Crystal & Space group & System & Functional & Remark & Result \\
\hline
MoPtPdSi3 & P4mm & at 20 GPa & rev-vdW-DF2 & - & density of states N(E) averaged over approximately E$_{F}$ ± 0.2 eV 0.609 states/eV per atom \\
tetragonal HfPd$_{2}$Cu & P4/mmm & - & DFT-r2SCAN & - & calculated electronic band gap 0.00 eV \\
tetragonal Ba$_{2}$TiSnO$_{6}$ & P4/mmm & - & DFT-r2SCAN & - & calculated minimum direct energy gap 2.480 eV \\
orthorhombic Y$_{7}$Ni$_{2}$TeSe & Imm2 & +1% uniaxial deformation along [001] & DFT-PBEsol & doubtful: the average over energy may be far from the value at the Fermi level itself, and can even change the other way & density of states N(E) averaged over approximately E$_{F}$ ± 0.4 eV 0.915 states/eV per atom \\
tetragonal ZnSnBi$_{2}$ & P4/mmm & - & DFT (LDA) & - & calculated electronic band gap 0.00 eV \\
NaAuI6 & P-1 & - & DFT-PBEsol & - & hole effective mass m$_{h}$* harmonically averaged over directions 0.325 m0; Voigt–Reuss–Hill shear modulus 4.12 GPa; VRH-averaged elastic modulus E 10.55 GPa; Poisson's ratio from the Hill-averaged bulk and shear moduli 0.281; polycrystalline longitudinal elastic wave velocity v$_{l}$ 1.654 km s⁻¹ \\
trigonal Cd$_{3}$PrBi$_{2}$ & P-3m1 & - & MACE-MPA-0 (machine-learned potential) & - & single-crystal elastic constant C44 15.98 GPa; Poisson's ratio from the Hill-averaged bulk and shear moduli 0.374; polycrystalline longitudinal elastic wave velocity v$_{l}$ 2.645 km s⁻¹; shear sound speed (polycrystalline) 1.186 km s⁻¹; θ$_{D}$ from the mean sound velocity 131.0 K \\
C6H5ClN2 & P-1 & - & rVV10 & - & calculated minimum direct energy gap 2.223 eV \\
rhombohedral BaScB$_{2}$O$_{6}$ & R-3 & +1% uniaxial deformation along [1-100] & r2SCAN-L & - & density of states N(E) averaged over approximately E$_{F}$ ± 0.2 eV 0.522 states/eV per atom \\
CuMo7 & P4/mmm & - & MACE-MPA-0 (machine-learned potential) & - & average volume per atom 15.4 Å³/atom \\
trigonal Mn$_{2}$FePtNi$_{2}$ & P3m1 & - & DFT-r2SCAN & - & average volume per atom 12.9 Å³/atom \\
trigonal SiGe & P3m1 & - & DFT-PBEsol & - & B$_{0}$ 81 GPa \\